Within r²SCAN+rVV10, the ScSe(100)/CsICl2(11-20) interface is found to have a minimum interfacial distance of 2.32 Å and an interface dipole of -1.08 eV. the ZnO(10-10)/tetragonal HfO2(001) interface was studied in r²SCAN+rVV10, where its work of separation equals 1.57 J/m2, its minimum interfacial distance equals 1.95 Å and its interface dipole equals -0.794 eV. P4/mmm MnPt(001) on P6/mmm YSi2(10-10) was studied in r²SCAN+rVV10, where its work of separation equals 4.78 J/m2, its minimum interfacial distance equals 2.39 Å and its work function of the film minus that of the substrate equals 0.593 eV. Within r²SCAN+rVV10, the SrPd5(10-10)/CdSnP2(110) interface is found to have a minimum interfacial distance of 2.21 Å and an interface dipole of 0.709 eV. RuSi(100) deposited on AgInO2(01-12) was studied in r²SCAN+rVV10 with HSE06 band edges, where its valence band offset of the film with respect to the substrate equals 1.36 eV and its conduction band offset of the film with respect to the substrate equals 0.442 eV. Pnma TiSi(001) on Fd-3m Bi2Ru2O7(111) was studied in r²SCAN+rVV10, where its work of separation equals 3.04 J/m2 and its minimum interfacial distance equals 1.69 Å. monolayer MoSeTe stacked on monolayer Mo0.75W0.25S2 was studied in r²SCAN+rVV10 with HSE06 band edges, where its conduction band offset of the top layer with respect to the bottom layer equals 0.626 eV. Within r²SCAN+rVV10, P213 CoSi(110) on F-43m BN(110) (remark: this method failed a lab check: work of separation) is found to have a work of separation of 1.68 J/m2. the In(001)/AuSn(10-11) interface was studied in r²SCAN+rVV10, where its work of separation equals 1.46 J/m2, its minimum interfacial distance equals 2.74 Å and its work function of the film minus that of the substrate equals -0.519 eV. Within r²SCAN+rVV10, the MgAl2Se4(0001)/Ge(111) interface is found to have a work of separation of 0.469 J/m2, a minimum interfacial distance of 3.57 Å and an interface dipole of -0.282 eV. Within r²SCAN+rVV10 with HSE06 band edges, W2C(010) on top of BeS(110) (remark: this method failed a lab check: a barrier's change between two metals on one substrate) is found to have an Ec − EF at the interface of 1.69 eV and an EF − Ev at the interface of 2.39 eV. La2Zr2O7(110) deposited on TiO2(100) (P4_2/mnm) was studied in r²SCAN+rVV10 with HSE06 band edges, where its valence band offset of the film with respect to the substrate equals -0.148 eV and its conduction band offset of the film with respect to the substrate equals 2.02 eV. Within r²SCAN+rVV10 with HSE06 band edges, FeP2(101) deposited on BeTe(100) is found to have a valence band offset of the film with respect to the substrate of -0.182 eV and a conduction band offset of the film with respect to the substrate of -0.951 eV. Cs2O(10-14) deposited on Ge3N4(10-10) was studied in r²SCAN+rVV10 with HSE06 band edges, where its valence band offset of the film with respect to the substrate equals 1.29 eV and its conduction band offset of the film with respect to the substrate equals -0.262 eV. Fm-3m Pt(111) on Fd-3m ZrMo2(111) was studied in r²SCAN+rVV10, where its work of separation equals 5.69 J/m2, its minimum interfacial distance equals 2.69 Å and its work function of the film minus that of the substrate equals 1.16 eV. Within r²SCAN+rVV10 with HSE06 band edges, Sr3P4(010) deposited on BaWO4(101), fit 2 is found to have a valence band offset of the film with respect to the substrate of 3.83 eV and a conduction band offset of the film with respect to the substrate of -0.885 eV.